First-principles data

harmonic transition-state theory on RPBE//rev-vdW-DF2 run on the reaction Al(acac)(CH3)* → Al(acac)* + CH3* on Rh(211), acac: acetylacetonate finished: log10 of the forward rate constant in s⁻¹ at 200 °C = 12.9, log10 of the forward rate constant in s⁻¹ at 300 °C = 12.9, log10 of the forward rate constant in s⁻¹ at 400 °C = 13.0, lg(k_rev/s⁻¹) at 300 °C, site-normalised, unit coverages = 7.9
harmonic transition-state theory on optB88-vdW//rev-vdW-DF2 run on SiF₂_ad → SiF_ad + F_ad on TiSi₂(021) (C49 phase, Si termination, axes b > c > a) (remark: the same calculation in rev-vdW-DF2 missed its lab check on barriers) finished: log10 of the forward rate constant in s⁻¹ at 200 °C = 4.0, log10 of the forward rate constant in s⁻¹ at 300 °C = 5.6, log10 of the forward rate constant in s⁻¹ at 400 °C = 6.6, lg(k_rev/s⁻¹) at 300 °C, site-normalised, unit coverages = 5.3, log10 of the fraction of gas-phase collisions with the surface that lead to reaction at 300 °C = 0.0
harmonic transition-state theory on optB88-vdW//rev-vdW-DF2 run on splitting of chemisorbed CH₃CH₂CH₃ into adsorbed CH₃CH₂CH₂ and a hydrogen adatom on Si-terminated TaSi₂(10-12) (remark: the same calculation in rev-vdW-DF2 missed its lab check on barriers) finished: log10 of the forward rate constant in s⁻¹ at 200 °C = -1.6, log10 of the forward rate constant in s⁻¹ at 300 °C = 0.7, log10 of the forward rate constant in s⁻¹ at 400 °C = 2.3, lg(k_rev/s⁻¹) at 300 °C, site-normalised, unit coverages = 0.8, log10 of the fraction of gas-phase collisions with the surface that lead to reaction at 300 °C = -10.9
harmonic transition-state theory on r²SCAN+rVV10//rev-vdW-DF2 run on MoO₂F₂* + H* → MoO₂F* + HF* over Mo(110) at an H precoverage of 10.7 per nm², 1.12 nm² cell (remark: the same calculation in rev-vdW-DF2 missed its lab check on clean surfaces' barriers; the barrier may be too high, as the path starts above the reactants' lowest state; only an estimate, as no saddle converged; may be too fast, as any rise to the separated fragments isn't counted) finished: log10 of the forward rate constant in s⁻¹ at 200 °C, per site at unit coverages = -7.1, log10 of the forward rate constant in s⁻¹ at 300 °C, per site at unit coverages = -3.5, log10 of the forward rate constant in s⁻¹ at 400 °C, per site at unit coverages = -0.9
harmonic transition-state theory on r²SCAN+rVV10//rev-vdW-DF2 run on MoO₂(HCl)N_ads → MoO₂N_ads + HCl_ads on Mo₂N(001) (β phase, Mo/N surface termination) (remark: the same calculation in rev-vdW-DF2 missed its lab check on barriers; only an estimate, as no saddle converged; further bonds break past the saddle) finished: log10 of the forward rate constant in s⁻¹ at 200 °C = 11.9, log10 of the forward rate constant in s⁻¹ at 300 °C = 12.0, log10 of the forward rate constant in s⁻¹ at 400 °C = 12.0, lg(k_rev/s⁻¹) at 300 °C, site-normalised, unit coverages = 10.7
harmonic transition-state theory on optB88-vdW//rev-vdW-DF2 run on CH₂NCH(ads) → CH₂(ads) + HCN(ads) on NiSi(010) (Ni–Si termination, axis order b < a < c) (remark: the same calculation in rev-vdW-DF2 missed its lab check on barriers) finished: log10 of the forward rate constant in s⁻¹ at 200 °C = 1.8, log10 of the forward rate constant in s⁻¹ at 300 °C = 3.9, log10 of the forward rate constant in s⁻¹ at 400 °C = 5.4, lg(k_rev/s⁻¹) at 300 °C, site-normalised, unit coverages = 0.0
harmonic transition-state theory on RPBE//rev-vdW-DF2 run on the reaction NiI2* → NiI* + I* on Ni(111) (remark: the saddle has no imaginary mode on a rigid slab) finished: log10 of the forward rate constant in s⁻¹ at 200 °C = 9.2, log10 of the forward rate constant in s⁻¹ at 300 °C = 9.8, log10 of the forward rate constant in s⁻¹ at 400 °C = 10.2, lg(k_rev/s⁻¹) at 300 °C, site-normalised, unit coverages = 11.3
harmonic transition-state theory on RPBE//rev-vdW-DF2 run on direct dissociation of CF* to adsorbed C and adsorbed F over Ru(0001) finished: log10 of the forward rate constant in s⁻¹ at 200 °C = 2.1, log10 of the forward rate constant in s⁻¹ at 300 °C = 4.0, log10 of the forward rate constant in s⁻¹ at 400 °C = 5.4, lg(k_rev/s⁻¹) at 300 °C, site-normalised, unit coverages = 2.1
harmonic transition-state theory on rev-vdW-DF2 run on the reaction TiHN* → TiH* + N* on N/Ti-terminated TiN(100) (remark: this method missed its lab check on barriers; the saddle has no imaginary mode on a rigid slab) finished: log10 of the forward rate constant in s⁻¹ at 200 °C = -21.3, log10 of the forward rate constant in s⁻¹ at 300 °C = -15.4, log10 of the forward rate constant in s⁻¹ at 400 °C = -11.2, lg(k_rev/s⁻¹) at 300 °C, site-normalised, unit coverages = 11.4
harmonic transition-state theory on rev-vdW-DF2 run on the reaction AlClI* → AlCl* + I* on Al/Co-terminated CoAl(110) (remark: this method missed its lab check on barriers; a bond is so stretched that an adsorbate may be little more than its pieces) finished: log10 of the forward rate constant in s⁻¹ at 200 °C = 10.7, log10 of the forward rate constant in s⁻¹ at 300 °C = 11.0, log10 of the forward rate constant in s⁻¹ at 400 °C = 11.3
harmonic transition-state theory on RPBE//rev-vdW-DF2 run on reaction CN* → C* + N* on Si-terminated tetragonal MoSi2(112) (remark: the surface itself rearranges; a much lower path may exist) finished: log10 of the forward rate constant in s⁻¹ at 200 °C = -13.0, log10 of the forward rate constant in s⁻¹ at 300 °C = -8.8, log10 of the forward rate constant in s⁻¹ at 400 °C = -5.8, lg(k_rev/s⁻¹) at 300 °C, site-normalised, unit coverages = -3.9
harmonic transition-state theory on optB88-vdW//rev-vdW-DF2 run on splitting of chemisorbed CH₃I into adsorbed CH₃ and an iodine adatom on Si-terminated NiSi₂(111) (remark: the same calculation in rev-vdW-DF2 missed its lab check on barriers) finished: log10 of the forward rate constant in s⁻¹ at 200 °C = 6.0, log10 of the forward rate constant in s⁻¹ at 300 °C = 7.0, log10 of the forward rate constant in s⁻¹ at 400 °C = 7.8, lg(k_rev/s⁻¹) at 300 °C, site-normalised, unit coverages = -8.9, log10 of the fraction of gas-phase collisions with the surface that lead to reaction at 300 °C = -4.4
harmonic transition-state theory on r²SCAN+rVV10//rev-vdW-DF2 run on CH₃CH₂CH₂CH₃(ads) → CH₃CH₂CH₂CH₂(ads) + H(ads) on Si-terminated tetragonal WSi₂(112) (remark: the same calculation in rev-vdW-DF2 missed its lab check on barriers) finished: log10 of the forward rate constant in s⁻¹ at 200 °C = -0.7, log10 of the forward rate constant in s⁻¹ at 300 °C = 1.4, log10 of the forward rate constant in s⁻¹ at 400 °C = 2.9, lg(k_rev/s⁻¹) at 300 °C, site-normalised, unit coverages = -7.0, log10 of the fraction of gas-phase collisions with the surface that lead to reaction at 300 °C = -10.7
harmonic transition-state theory on r²SCAN+rVV10//rev-vdW-DF2 run on the reaction Al(C2H5)3* → Al(C2H5)2* + C2H5* on Al-terminated θ-CuAl2(001) precovered with 15.7 Al per nm², 1.46 nm² cell (remark: the same calculation in rev-vdW-DF2 missed its lab check on clean surfaces' barriers; the surface itself rearranges; no saddle, as the path falls straight to the products; may be too fast, as any rise to the separated fragments isn't counted) finished: log10 of the forward rate constant in s⁻¹ at 200 °C = 12.7, log10 of the forward rate constant in s⁻¹ at 300 °C = 12.7, log10 of the forward rate constant in s⁻¹ at 400 °C = 12.7, log10 of the fraction of gas-phase collisions with the surface that lead to reaction at 300 °C = 0.0
harmonic transition-state theory on rev-vdW-DF2 run on reaction iPr-amd* → CH3CH(CH3)NC(CH3)NC(CH3)CH3* + H* on Al/Ni-terminated NiAl(110), iPr-amd: N,N'-diisopropylacetamidinate (remark: this method missed its lab check on barriers) finished: log10 of the forward rate constant in s⁻¹ at 200 °C = 1.0, log10 of the forward rate constant in s⁻¹ at 300 °C = 2.9, log10 of the forward rate constant in s⁻¹ at 400 °C = 4.3, lg(k_rev/s⁻¹) at 300 °C, site-normalised, unit coverages = 6.8
harmonic transition-state theory on r²SCAN+rVV10//rev-vdW-DF2 run on the reaction CCCCC* → CCCC* + C* on Al-terminated Al3Ti(110) (remark: the same calculation in rev-vdW-DF2 missed its lab check on barriers) finished: log10 of the forward rate constant in s⁻¹ at 200 °C = 0.9, log10 of the forward rate constant in s⁻¹ at 300 °C = 3.0, log10 of the forward rate constant in s⁻¹ at 400 °C = 4.6, lg(k_rev/s⁻¹) at 300 °C, site-normalised, unit coverages = 9.6
harmonic transition-state theory on RPBE//rev-vdW-DF2 run on bond-breaking step that turns adsorbed CH₃CNCH₃ into adsorbed CH₃CNCH₂ plus hydrogen adatom on Al/Rh-terminated RhAl(110) finished: log10 of the forward rate constant in s⁻¹ at 200 °C = -2.7, log10 of the forward rate constant in s⁻¹ at 300 °C = -0.1, log10 of the forward rate constant in s⁻¹ at 400 °C = 1.8, lg(k_rev/s⁻¹) at 300 °C, site-normalised, unit coverages = 7.2
harmonic transition-state theory on rev-vdW-DF2 run on reaction of adsorbed IrF₆ with adsorbed BH₂ to form adsorbed IrF₅ and BH₂F on Ir(111) (remark: this method missed its lab check on barriers; a reactant or product has no intact minimum; further bonds break past the saddle) finished: log10 of the forward rate constant in s⁻¹ at 200 °C, per site at unit coverages = 8.4, log10 of the forward rate constant in s⁻¹ at 300 °C, per site at unit coverages = 9.1, log10 of the forward rate constant in s⁻¹ at 400 °C, per site at unit coverages = 9.6
harmonic transition-state theory on rev-vdW-DF2 run on *Al(C₂H₅) → *Al + *C₂H₅ on IrAl(110), Al/Ir-terminated (remark: this method missed its lab check on barriers; a much lower path may exist) finished: log10 of the forward rate constant in s⁻¹ at 200 °C = -3.5, log10 of the forward rate constant in s⁻¹ at 300 °C = -0.8, log10 of the forward rate constant in s⁻¹ at 400 °C = 1.2, lg(k_rev/s⁻¹) at 300 °C, site-normalised, unit coverages = 5.9
harmonic transition-state theory on RPBE//rev-vdW-DF2 run on the reaction CH3NCCH2* → CH2CNCH2* + H* on Si-terminated IrSi(011) (axes b < a < c) finished: log10 of the forward rate constant in s⁻¹ at 200 °C = -3.7, log10 of the forward rate constant in s⁻¹ at 300 °C = -0.9, log10 of the forward rate constant in s⁻¹ at 400 °C = 1.2, lg(k_rev/s⁻¹) at 300 °C, site-normalised, unit coverages = 5.7, log10 of the fraction of gas-phase collisions with the surface that lead to reaction at 300 °C = -6.4
harmonic transition-state theory on rev-vdW-DF2 run on surface reaction CH₃N(CH₂)CHO_ads → CH₃NCHO_ads + CH₂_ads over Cu(111) (remark: this method missed its lab check on barriers) finished: log10 of the forward rate constant in s⁻¹ at 200 °C = 1.0, log10 of the forward rate constant in s⁻¹ at 300 °C = 3.1, log10 of the forward rate constant in s⁻¹ at 400 °C = 4.6, lg(k_rev/s⁻¹) at 300 °C, site-normalised, unit coverages = 4.8
harmonic transition-state theory on rev-vdW-DF2 run on Sc(C₂H₄)I₂(ads) → ScI₂(ads) + C₂H₄(ads) on mixed-terminated (Al/Sc) Al₃Sc(111) (remark: this method missed its lab check on barriers) finished: log10 of the forward rate constant in s⁻¹ at 200 °C = 8.5, log10 of the forward rate constant in s⁻¹ at 300 °C = 9.5, log10 of the forward rate constant in s⁻¹ at 400 °C = 10.3, lg(k_rev/s⁻¹) at 300 °C, site-normalised, unit coverages = 10.4
harmonic transition-state theory on r²SCAN+rVV10//rev-vdW-DF2 run on the reaction SiCl4* → SiCl3* + Cl* on Si-terminated TiSi(210) (axes b < c < a) (remark: the same calculation in rev-vdW-DF2 missed its lab check on barriers) finished: log10 of the forward rate constant in s⁻¹ at 200 °C = 8.0, log10 of the forward rate constant in s⁻¹ at 300 °C = 8.8, log10 of the forward rate constant in s⁻¹ at 400 °C = 9.3, lg(k_rev/s⁻¹) at 300 °C, site-normalised, unit coverages = -5.1, log10 of the fraction of gas-phase collisions with the surface that lead to reaction at 300 °C = -2.3
harmonic transition-state theory on optB88-vdW//rev-vdW-DF2 run on splitting of chemisorbed CH₂CCH into adsorbed CHCCH and a hydrogen adatom on Si-terminated CoSi₂(111) (remark: the same calculation in rev-vdW-DF2 missed its lab check on barriers) finished: log10 of the forward rate constant in s⁻¹ at 200 °C = -0.7, log10 of the forward rate constant in s⁻¹ at 300 °C = 1.8, log10 of the forward rate constant in s⁻¹ at 400 °C = 3.5, lg(k_rev/s⁻¹) at 300 °C, site-normalised, unit coverages = 4.2